compound & symmetry & system & method & Seebeck coefficient at 300 K (doping 1e+18 per cm³) [μV/K] & Seebeck coefficient at 300 K (doping 1e+19 per cm³) [μV/K] & Seebeck coefficient at 300 K (doping 1e+20 per cm³) [μV/K] & Seebeck coefficient at 300 K (doping 1e+21 per cm³) [μV/K] \\
\hline
Ba3Ti3O6(BO3)2 & P-62m & conduction electrons & HSE06+SOC & -542 & -347 & -169 & -40 \\